First-principles data

DFT (r2SCAN) gives a neutral Cu vacancy in IrCuBe2 [Fm-3m] a change in total supercell magnetisation on introducing a vacancy of 0.00 μB.
DFT (r2SCAN) predicts that a neutral Ag vacancy in monoclinic AgO has a change in total supercell magnetisation on introducing a vacancy of 0.00 μB.